Compound	Symmetry	Case	Theory	Remark	Defect formation energy [eV]
FeCoP4	P2/m	neutral Fe vacancy, 24-atom cell, from the pure elements	r²SCAN	doubtful: it includes the strain energy of another functional's geometry	3.08